We ran transition-state theory on rev-vdW-DF2//r2SCAN+rVV10 on the reaction O-H* + HfCl4 → O-HfCl3* + HCl at a full inhibitor layer of (dimethylamino)trimethylsilane (bound by SiMe3(NMe2) + H* → SiC3H9* + C2H7N; 3.1 per nm²), less one molecule per cell, on m-HfO2(-111) with surface hydroxyls present as bridging OH (2.3 nm⁻²) and terminal OH (2.3 nm⁻²) (1.31 nm² periodic slab, gas held at 10 Pa) (remark: not checked against measurements; from a constrained structure, not a true saddle; the reference layer relaxed to a lower form; with estimated vibrations) and found that its log10 of the net turnover frequency in s⁻¹ at 150 °C, neglecting competing reactions is -2.0, its log10 of the net turnover frequency in s⁻¹ at 250 °C, neglecting competing reactions is 1.0 and its log10 of the net turnover frequency in s⁻¹ at 350 °C, neglecting competing reactions is 2.9.
When the reaction [C4H12NSi]* + Ru(cymene)(chd) → [C4H12NSi]Ru(cymene)* + chd (Ru(cymene)(chd) = (1,3-cyclohexadiene)(p-cymene)ruthenium) at a full inhibitor layer of bis(dimethylamino)dimethylsilane (bound by SiMe2(NMe2)2 + H* → SiC4H12N* + C2H7N; 0.7 per nm²) on methyl-terminated amorphous SiO2 with residual OH (2.8 Si-CH3 and 1.4 OH per nm²), a model of SiOCH (1.45 nm² periodic slab, gas held at 10 Pa) is calculated with transition-state theory on r2SCAN+rVV10 (remark: not checked against measurements; from a constrained structure, not a true saddle; one patch of a glass that a learned potential made; the products lie above the transition state; the slab may have a lower form; the top may be a constrained point on the way into the layer; with estimated vibrations), the log10 of the net turnover frequency in s⁻¹ at 150 °C, neglecting competing reactions is -24.6, the log10 of the net turnover frequency in s⁻¹ at 250 °C, neglecting competing reactions is -19.6 and the log10 of the net turnover frequency in s⁻¹ at 350 °C, neglecting competing reactions is -16.6.
We ran transition-state theory on rev-vdW-DF2//r2SCAN+rVV10 on the reaction C5HF6O2* + H2 → Hhfac + H* at a full inhibitor layer of hexafluoroacetylacetone (enol) (bound by Hhfac → C5HO2F6* + ½ H2; 2.8 per nm²) on bare TiN(100) (1.78 nm² cell, gas at 10 Pa) (remark: r2SCAN+rVV10 missed its lab check on layers' densities and losses; a higher saddle may lie on the way; an unconfirmed saddle; an upper limit; its electronic state is in doubt; other bonds change too; the loss may only thin the layer) and found that its log10 of the net turnover frequency in s⁻¹ at 150 °C, neglecting competing reactions is -17.5, its log10 of the net turnover frequency in s⁻¹ at 250 °C, neglecting competing reactions is -12.6, its log10 of the net turnover frequency in s⁻¹ at 350 °C, neglecting competing reactions is -9.9 and its log10 of the net turnover frequency in s⁻¹ at 450 °C, neglecting competing reactions is -8.1.